Simulation summary

The (100) surface of Ta2PtPd4 (C2/m) (8.9 Å film) was studied in r2SCAN, where its mean distance to the nearest neighbour equals 2.661 Å, its distance between the film's outermost nuclei equals 8.026 Å and its shortest distance between two atoms equals 2.602 Å.
Within HSE06, a (100) slab of HgCd2SSe2 (I-4m2) (8.5 Å thick film) is found to have a mean distance to the nearest neighbour of 2.554 Å, a distance between the film's outermost nuclei of 6.971 Å and a shortest distance between two atoms of 2.484 Å.